Task: estimate the HSE06 result for SrO2 (strontium peroxide) (C2/c, No. 15) (under +2.25% shear between [010] and [001]).
Answer: calculated minimum direct energy gap 5.408 eV, strain energy per atom 0.922 meV atom⁻¹ and shear component of the stress tensor 0.828 GPa

Task: estimate the LDA result for CO2 (P42/mnm) (at 4 GPa).
Answer: calculated minimum direct energy gap 6.521 eV